DFT-r2SCAN run on Mg2LaNbN4 (space group Pmn21), Pr substituting for La, 1 in 4 finished: net spin magnetization integrated over the cell = 2 Bohr magnetons, largest local magnetic moment (spin contribution) = 1.896 Bohr magnetons
DFT-PBEsol run on tantalum disilicide (space group P3_212), Ir-on-Ta substitution, site fraction 1/9 finished: ΔE_sub = 1.31 eV
DFT-HSE06 run on In5AlAs3Sb3 (space group P3m1) finished: computed gap between the highest occupied and lowest unoccupied levels = 0.098 eV
v2-sregTM run on ZrNiSi (space group P63mc) finished: density of states within about 0.2 eV of the Fermi energy = 0.261 states/eV per atom
DFT-PBEsol run on Ba2GaAsP (space group Pmmn), (100) surface, 8.6 Å film finished: computed direct band gap = 0.714 eV
DFT-r2SCAN run on Pd2Bi (space group Cmc2_1) finished: formation energy from the elements = -0.23 eV atom⁻¹
DFT-r2SCAN run on Fr5Br4I (space group Immm) (remark: doubtful) finished: harmonic mean of the directional hole effective masses = 1.353 m_0
DFT-HSE06 run on HfCuZn (space group P-6m2) finished: density of states within about 0.2 eV of the Fermi energy = 0.615 states/eV per atom, average vF = 5.464 10⁵ m/s
DFT-r2SCAN run on MgZrN2 (space group I4_1/amd), (110) face, film 14.1 angstroms in thickness finished: IP = 4.00 eV
SCAN run on Sc2FePd (space group P4/mmm) finished: density of states within about 0.4 eV of the Fermi energy = 0.303 states/eV per atom
GAM run on barium metatantalate (space group P-31m), (11-20) face, film 10.7 angstroms in thickness finished: computed direct band gap = 4.031 eV; vs measured: bulk BaTa2O6 (tetragonal, P4/mbm): band gap 3.8 eV
DFT-r2SCAN run on VPt4Pd2 (space group C2/m), (100) surface, 8.6 Å film finished: WF = 4.87 eV